Co4AgSb12 (Im-3), (110) surface, no spin; DFT (r2SCAN); E_surf 0.82 J/m^2
Mg2CdAs2 (Pmma), (212) surface; DFT (r2SCAN); E_surf 0.53 J/m^2
ZnMgS₂(1 2 0) surface (Pna2₁, no. 33); DFT (r2SCAN); E_surf 0.56 J/m^2
ScAg₂S₂Cl(0001) surface (P3̄m1, no. 164); DFT (r2SCAN); E_surf 0.24 J/m^2